1. the reaction BC* → B* + C* on Al/Ir-terminated IrAl(110): harmonic transition-state theory on rev-vdW-DF2 (remark: this method missed its lab check on barriers) 200 °C forward rate constant, log10(k/s⁻¹) -0.1, 300 °C forward rate constant, log10(k/s⁻¹) 2.3, 400 °C forward rate constant, log10(k/s⁻¹) 3.9, log10 of the backward rate constant in site⁻¹ s⁻¹ at 300 °C and unit coverages 3.7
2. amorphous In-Ga-Zn oxide (In:Ga:Zn = 2:1:3), H atom (of a hydroxyl; nearest O at 1.059 and 1.34 Å; its O has Zn at 2.03 Å (which has 3 O), Zn at 2.08 Å (5 O), Zn at 2.09 Å (4 O), Zn at 2.20 Å (5 O)) at interstitial H (charge -1; as a hydroxyl; nearest metals Zn at 2.3 Å, Zn at 2.4 Å, Zn at 2.5 Å, In at 2.5 Å and Zn at 2.7 Å): LAK on r²SCAN geometries (remark: such values missed their lab check, which had only other elements; a learned potential made the glass; it may ionize in a larger cell; metals trap two of the electrons, and in HSE06 such forms are almost never as stable as charge +1; includes a lasting rearrangement of the glass) ²H quadrupole coupling constant C_Q 0.082 MHz, quadrupole asymmetry parameter η 0.03
3. cubic Al₃Sc [Pm3̄m], shear displacement of 1/2[11̄0] across the (111) slip plane, interplanar spacing 2.36 Å at the slip plane: LDA on r²SCAN geometries (remark: not checked against measurements) unstable stacking fault energy γ_usf with relaxation only normal to the slip plane 1021 mJ/m², γ-surface energy at the full slip vector, atoms relaxed only perpendicular to the slip plane 608 mJ/m²
4. isolated neutral S–Tl atom pair, state: lowest found, energy reference: free atoms: scalar-relativistic Hartree-Fock (remark: not checked against measurements) two-body interaction energy at 0.7 Å separation 635.0 eV, two-body interaction energy at 0.8 Å separation 385.1 eV, two-body interaction energy at 0.9 Å separation 237.3 eV
5. amorphous multicomponent oxide with In, Ga and Zn cations in a mole ratio of 4:2:3, O atom (of a hydroxyl; neighbours Zn at 2.02 Å (which has 4 O), In at 2.21 Å (6 O), Zn at 2.26 Å (5 O); H at 0.970 Å; 0.97 Å from the defect) at interstitial H (charge +1; as a hydroxyl; nearest metals Zn at 2.5 Å, Zn at 2.7 Å, Zn at 2.8 Å, In at 2.9 Å and Ga at 3.6 Å), 1 eV broadening, energies calibrated against the measured ZnO peak: LAK with a full core hole on r²SCAN geometries (remark: not checked against measurements; a learned potential made the glass) oxygen K-edge photoabsorption cross section at peak 1 of 3 1.31 Mb, peak absorption cross section at the oxygen K edge (2nd peak out of 3) 0.52 Mb, σ_abs at the 3rd of 3 O K-edge peaks 0.49 Mb
6. SrTiO₃ with the perovskite structure, (111) film at +0.5% biaxial strain, space group Cc, pseudocubic axes a ≤ b ≤ c, single domain at 0 K and fixed strain: LDA (remark: the same calculation in r2SCAN+rVV10 missed its lab check; functionals disagree on how polar it is; seems to include a switch that may be irreversible; the cell is polar, so this may be a frozen ferroelectric's response; r2SCAN+rVV10 missed a lab check of how strain shifts anatase's soft mode; omits the quantum motion that keeps real SrTiO3 non-polar) out-of-plane ΔP at 1 MV/cm (softer polarity) 32.50 μC/cm2, stored energy density at an out-of-plane field of 1 MV/cm in the softer direction 6.03 J/cm³
7. freestanding anatase (I41/amd) TiO₂ (101) slab with 4 cation layers, +2% in-plane biaxial strain, unpassivated: r²SCAN+rVV10 (remark: not checked against measurements) cation layer 1 effective coordination number (layers numbered from the surface, mean of top and bottom) 5.0, cation layer 2 effective coordination number (layers numbered from the surface, mean of top and bottom) 5.9
8. uncovered (0001) face of ruthenium, C atom (in C4H9S; bonded to 3 H and C) of reacted BuSH (split into C4H9S (on Ru) and H (on Ru)), adsorbed at an areal density of 0.99/nm²: PBEsol ΔSCF on r²SCAN+rVV10 geometries (remark: not checked against measurements; other products may be lower) core-level C 1s binding-energy shift (relative to C bonded to 3 H and C in gaseous BuSH, after adding the adsorbate-free surface's work function) -1.04 eV